Computed values

Compound  Symmetry  Functional  Electrons per atom (filled shells, Ga 4p)  Band centre from the Fermi level (filled shells, Ga 4p) [eV]
Y4RhGa  C2/c  r2SCAN  2.6  -1.57